| Formula | Symmetry | Theory | Remark | Energy of mixing from Sc4CS3 and Sc4CSe3 in the I4/mmm structure [meV/atom] |
|---|---|---|---|---|
| tetragonal Sc4CSeS2 | I4/mmm | BEEF-vdW | doubtful: the cell and its end members may not have kept one structure | 5.443 |
| tetragonal Sc4CSe2S | I-4m2 | BEEF-vdW | doubtful: the cell and its end members may not have kept one structure | 9.038 |